Computed values

compound & system & functional & remark & ¹⁹⁷Au isotropic hyperfine coupling constant [MHz] & axial hyperfine constant b of the ¹⁹⁷Au nucleus (where A∥ = a + 2b) [MHz] \\
\hline
silicon (Si) & substitutional Au dopant neighboring the C interstitial ($\mathrm{Au_{Si}}$–$\mathrm{C_{i}}$), charge 0, spin 3/2, about Cs symmetry, nucleus: Au with 5 Si at 2.48 to 2.64 Å, part of the defect, 3.57 Å from the atom with the most spin & DD-PBE0 on HSE06 geometries & transition-metal guests' couplings missed their lab check; a state with opposed spins is lower; the ground state is unsure; the orbital term is left out, and may be large & -8.95 & -5.28 \\